According to LAK ΔSCF on r2SCAN geometries, a Hf atom (bonded to 6 O at 2.05 to 2.43 Å and 1 N at 2.09 Å; bonded to the added N; 2.8 Å into the orthorhombic Hf0.5Zr0.5O2 from the electrode's outer plane that the polarization points towards) at N on O's site (1.5 Å outside the electrode's outer plane that the polarization points towards) in a stack of orthorhombic Hf0.5Zr0.5O2 between TiN(111) electrodes with 5.6 more O per nm² (remark: atoms' shifts narrowly missed their lab check; one small model of the interface; the oxide has a head-to-head domain wall; a final state screened by an electron from the metal, up to 1 eV under the poorly screened one; the oxide's binding energies are probably too high) has a ΔEB(Hf 4f) relative to HfF4 vapor (solid referred to the Fermi level, vapor to the vacuum level) of -8.40 eV.